DFT results

Within r2SCAN+rVV10, NaBO₂ (sodium metaborate) (R3̄c, No. 167) is found to have a bulk modulus B of 58 GPa.